Calculated properties

trigonal lanthanum zinc iodide (LaZnI) [P$\bar{3}$m1, No. 164] was studied in r2SCAN+rVV10, where its calculated VBM–CBM gap equals 0.0 eV.
Within HSEsol, cubic cesium rubidium bromide (Cs$_3$RbBr$_4$) [Im$\bar{3}$m, No. 229] is found to have a calculated VBM–CBM gap of 5.4 eV.
Within DFT-HSE06, cubic silver yttrium sulfide (AgYS$_2$) [Fd$\bar{3}$m, No. 227] is found to have a calculated VBM–CBM gap of 2.8 eV.
Tl2Mn3Se4 [Cm] was studied in DFT-HSE06, where its calculated VBM–CBM gap equals 2.0 eV.
Within DFT-r2SCAN, SrOs2O7 [Cmcm] is found to have a calculated VBM–CBM gap of 0.0 eV.
orthorhombic ferric sulfide [Cmc2$_1$, No. 36] was studied in DFT-r2SCAN, where its calculated VBM–CBM gap equals 0.7 eV.
Within DFT-HSE06, orthorhombic Cs-Au-Bi compound Cs$_2$AuBi [Cmcm, No. 63] is found to have a calculated VBM–CBM gap of 1.5 eV.
In the lab, SiO2 (phase not stated) shows a band gap of 9.0 eV (300 K). orthorhombic silica [Cmc2$_1$, No. 36] was studied in DFT-r2SCAN, where its calculated VBM–CBM gap equals 6.5 eV.